formula	case	functional	remark	result
a free-standing (111) film of 3 cation layers cut from polar orthorhombic (Pca21) HfO2	polar axis c, 1×2 cell, with 1 × (O²⁻ added on the positive face and O²⁻ taken off on the negative face) per 90 Å² cell	one-shot HSE06 on r²SCAN+rVV10 orbitals and geometries	not checked against measurements	reaction energy per pair of charges placed on the surfaces, relative to the clean slab (negative if favourable) -0.249 eV; ΔIP vs. bare film (bulk VBM reference, mean of both surfaces) -0.07 eV
a free-standing (011) film of 8 cation layers cut from polar orthorhombic (Pca21) Hf0.5Zr0.5O2	polar axis c, Hf and Zr in alternate planes, with 3 H2O taken up on each face and 1 × (H⁺ taken off on the positive face and H⁺ added on the negative face) per 37 Å² cell	PBEsol on r²SCAN+rVV10 geometries	not checked against measurements; the bare film is only metastable	energy change per cell on H2O uptake, relative to the bare film (negative if favourable) -8.902 eV